KPb2LaSe4 (space group P2/m) was studied in r2SCAN + SOC, where its spin-orbit-induced spin splitting in the valence band equals 0.00 meV, its k-linear spin-splitting coefficient of the valence band equals 0.00 eV Å, its spin splitting Δ_CB equals 0.00 meV and its CB spin-splitting coefficient α equals 0.00 eV Å.